PBEsol + harmonic transition-state theory on rescaled r2SCAN geometries and vibrations run on Ru2Al3 (I4/mmm, No. 139), B_i diffusion, [001] direction, where diffusivity is lowest (remark: not checked against measurements) finished: log₁₀[D(100 °C)/(m² s⁻¹)] = -34.7, log₁₀[D(400 °C)/(m² s⁻¹)] = -21.6, log₁₀[D(800 °C)/(m² s⁻¹)] = -15.6, diffusion activation energy Q (from the slope of the Arrhenius plot at 400 °C) = 2.16 eV, log₁₀ of the diffusivity prefactor in m²/s at 400 °C = -5.5